When the (0 0 1) monoclinic Ba12CuPd5 surface in No. 12 is calculated with r²SCAN+rVV10, the surface energy per unit area is 0.27 J/m2.

When the (210) surface of A15 Mo3Ga in Pm-3n is calculated with r²SCAN, the surface energy per unit area is 2.89 J/m2.

We ran r²SCAN on the (2 1 1) orthorhombic AgBaMg4 surface in No. 51 and found that its surface energy per unit area is 0.64 J/m2.

We ran r²SCAN+rVV10 on the (1 0 0) cubic AuTe3Y4 surface in No. 221 and found that its surface energy per unit area is 0.65 J/m2.

When the (1 3 1) orthorhombic Cu6Th5 surface in No. 65 is calculated with r²SCAN, the surface energy per unit area is 1.23 J/m2.

When the (1 0 0) orthorhombic CdTl5Y6 surface in No. 65 is calculated with r²SCAN, the surface energy per unit area is 0.87 J/m2.

When the (1 0 5) tetragonal B3Fe5 surface in No. 140 is calculated with r²SCAN, the surface energy per unit area is 2.79 J/m2.

When the (1 0 -1) monoclinic Cl4MnNa surface in No. 15 is calculated with r²SCAN+rVV10, the surface energy per unit area is 0.10 J/m2.

When the (1 0 2) tetragonal AlInSe4Zn surface in No. 82 is calculated with r²SCAN+rVV10, the surface energy per unit area is 0.69 J/m2.

We ran r²SCAN+rVV10 on the (1 1 2) tetragonal AgAsCu2Te4 surface in No. 121 and found that its surface energy per unit area is 0.43 J/m2.

When the (103) surface of CuInSnSe4 in I-4 is calculated with r²SCAN (remark: may be polar), the surface energy per unit area is 0.48 J/m2.

When the (0 0 1) orthorhombic Cu2In3La3 surface in No. 63 is calculated with r²SCAN, the surface energy per unit area is 0.83 J/m2.

When the (2 1 1) L21 InPd2Zr surface is calculated with r²SCAN, the surface energy per unit area is 1.62 J/m2.

We ran r²SCAN+rVV10 on the (0 1 0) orthorhombic CaSb2Sr2 surface in No. 72 and found that its surface energy per unit area is 0.51 J/m2.

When the (10-11) rhombohedral CsScTe2 surface in No. 166 is calculated with r²SCAN, the surface energy per unit area is 0.29 J/m2.

Experiment gives Fe2O3 (haematite, R-3c) a mean surface energy of 1.357 J/m² (surface free energy in vacuo). We ran r²SCAN+U on the (01-12) α-Fe2O3 surface and found that its surface energy per unit area is 1.32 J/m2.

We ran r²SCAN on the (051) surface of CuZn3InS5 in C2221 and found that its surface energy per unit area is 0.58 J/m2.

We ran r²SCAN on the (11-28) hexagonal C2HfMo surface in No. 194 and found that its surface energy per unit area is 2.97 J/m2.

We ran r²SCAN on the (1 3 0) monoclinic BaF8Y2 surface in No. 12 and found that its surface energy per unit area is 0.64 J/m2.

We ran r²SCAN+rVV10 on the (11-20) surface of trigonal Te in P3121 and found that its surface energy per unit area is 0.27 J/m2.

We ran r²SCAN on the (2 1 0) cubic AlIn3Sb4 surface in No. 215 and found that its surface energy per unit area is 0.63 J/m2.

When the (10-11) rhombohedral Al3FeHo2 surface in No. 166 is calculated with r²SCAN+rVV10, the surface energy per unit area is 1.71 J/m2.

When the (0 0 1) tetragonal O6Sr2TaY surface in No. 87 is calculated with r²SCAN, the surface energy per unit area is 1.24 J/m2.

When the (1 1 0) tetragonal Ba7Bi3O2 surface in No. 139 is calculated with r²SCAN+rVV10, the surface energy per unit area is 0.54 J/m2.

When the (01-12) rhombohedral N3Si2Ti5 surface in No. 166 is calculated with r²SCAN, the surface energy per unit area is 1.62 J/m2.

We ran r²SCAN+rVV10 on the (1 1 0) monoclinic AsIn3S3 surface in No. 8 and found that its surface energy per unit area is 0.58 J/m2.

When the (111) surface of PdCd6 in Cmcm is calculated with r²SCAN, the surface energy per unit area is 0.73 J/m2.

When the (11-20) rhombohedral Ba4O6Ru surface in No. 167 is calculated with r²SCAN, the surface energy per unit area is 0.67 J/m2.

We ran r²SCAN on the (1 0 1) tetragonal Nb2Pd surface in No. 139 and found that its surface energy per unit area is 1.97 J/m2.

We ran r²SCAN on the (20-21) hexagonal GeMnNb surface in No. 189 and found that its surface energy per unit area is 1.94 J/m2.

We ran r²SCAN on the (1 0 1) orthorhombic LaO3Ti surface in No. 62 and found that its surface energy per unit area is 1.35 J/m2.

We ran GGA-PBEsol on the (1 0 -1) monoclinic HfNTi4 surface in No. 15 and found that its surface energy per unit area is 2.43 J/m2.